* IrAl (Pm-3m, cubic), free-standing [100] NW (diameter 0.59 nm), 6 atoms per repeat, as Al3Ir3, 300 K, current along the wire: RPBE on rescaled r2SCAN geometries (remark: not checked against measurements; functionals differ widely on its moments; its moments gain little, and may vanish with more k-points) conductance in the ballistic limit (Fermi energy shifted by -0.2 eV) 4.30 G₀, conductance in the ballistic limit (Fermi energy shifted by -0.1 eV) 4.40 G₀, conductance in the ballistic limit (Fermi energy shifted by +0.1 eV) 4.36 G₀, conductance in the ballistic limit (Fermi energy shifted by +0.2 eV) 3.83 G₀